First-principles data

With r2SCAN+rVV10, we obtain for the etch step (*Ge)(*GeH)2Ge• + CH2F2(g) → (*Ge)(*GeH)2GeF + CH2F(g) (the dangling bond taking F from CH2F2) on slab of Ge(110) whose top-layer atoms are each capped with one H (simulation box with 1.36 nm² in-plane area) a new Ge-F bond length in the product of 1.78 Å.